| Formula | System | Method | Remark | Thermodynamic transition level ε(+3/0) relative to the valence band maximum of amorphous In2O3 [eV] |
|---|---|---|---|---|
| O vacancy with added NH near the interface of amorphous HfO2 on amorphous In2O3 | 0.0 Å into the amorphous HfO2 from interface 1 | HSE06 | one site in one model; the glass itself may hold the carrier; the passivant doesn't stay bonded at the defect; the defect moves or rebonds away from this site; includes a wider rearrangement of the stack; this method missed its lab check | 1.66 |